Calculated properties

Task: estimate the DFT (PBE) result for Rb4OI2 (I4/mmm).
Answer: cell volume per atom 42.1 Å³/atom

Task: estimate the DFT (r2SCAN) result for Fe6NiRh (P4/mmm, #123).
Answer: largest atomic magnetic moment 3.07 μ_B, saturation magnetic polarisation Js 2.27 T, spin polarization ratio at the Fermi energy (absolute value) 46 % and energy advantage of parallel spin alignment over the best alternative arrangement 145 meV per magnetic atom

Task: estimate the DFT (r2SCAN) result for TaW2Mo3P2 (C2, #5) (spin-paired calculation).
Answer: cell volume per atom 14.8 Å³/atom

Task: estimate the DFT (r2SCAN) result for CoGeTe (P21/c).
Answer: net spin moment 0.00 Bohr magnetons per atom

Task: estimate the r2SCAN+rVV10 result for Cs3FeCl5 (Cmcm, #63) (remark: the magnetic order is undecided).
Answer: largest atomic magnetic moment 3.49 μ_B, saturation magnetic polarisation Js 0.17 T and energy advantage of parallel spin alignment over the best alternative arrangement 0.0 meV per magnetic atom

Q: What does r2SCAN+rVV10 give for Mn2Rh3Sb (P-3m1)?
A: The theoretical density is 10.09 g/cm3, the ΔE vs. competing phases is 2 meV atom⁻¹, the cohesive energy (E_coh) is 5.06 eV per atom and the N(EF) is 0.23 per eV per atom.

Task: estimate the DFT (r2SCAN) result for VCoB5 (P-3m1, #164).
Answer: formation energy per atom -0.19 eV per atom

Task: estimate the hybrid DFT (HSE06) result for Ag2SrSnS4 (I222, #23).
Answer: net spin moment 0.00 Bohr magnetons per atom

Q: What does RPBE against the same mixture give for MgNiF6 (R-3, #148) (compare: mixture)?
A: The RPBE energy relative to the mixture of competing phases is -80 meV atom⁻¹.

Q: What does DFT (r2SCAN) give for LiNd2HO3 (Immm, #71)?
A: The cell volume per atom is 11.6 Å³/atom.

Task: estimate the DFT (r2SCAN) result for Tl2BaO4 (Fd-3m, #227).
Answer: net spin moment 0.00 Bohr magnetons per atom

Task: estimate the r2SCAN+rVV10 result for K3GaO3 (C2/m, #12).
Answer: theoretical density 3.21 g/cm3, ΔE vs. competing phases -34 meV atom⁻¹ and cohesive energy (E_coh) 3.87 eV per atom